Simulation summary

1. TaNbO₅ (Cc): r²SCAN Fröhlich coupling constant α for electrons 2.54, electron polaron binding energy Ep 213 meV, polaron effective mass m*p (electron) 2.0 m0, valence-band Fröhlich constant 3.75, hole polaron stabilization energy 327 meV, effective mass of the hole polaron 6.8 m0
2. Mn(SO₂)₂(AsF₆)₂ (Fdd2): r2SCAN+U and HSE06 stiffness matrix element C11 24.4 GPa, stiffness matrix element C12 13.1 GPa, stiffness matrix element C13 8.9 GPa, stiffness matrix element C22 26.4 GPa, stiffness matrix element C23 8.9 GPa, stiffness matrix element C33 9.5 GPa